First-principles data

When Mg3Cd3Zn2O8 [P4mm] is calculated with M05-2X, the calculated E_g (direct) is 6.527 eV.
When dolomite-type BaB2SnO6 (-1.5% biaxial strain in the (0001) plane, other dimensions held) is calculated with HISS+SOC, the calculated E_g (direct) is 7.328 eV.
When ScGaAlN3 [Imm2] is calculated with PBEsol, the calculated E_g (direct) is 2.019 eV.
When ordered AlAs0.5Sb0.5 [P3m1] is calculated with GW (G0W0@PBE), the calculated E_g (direct) is 1.089 eV.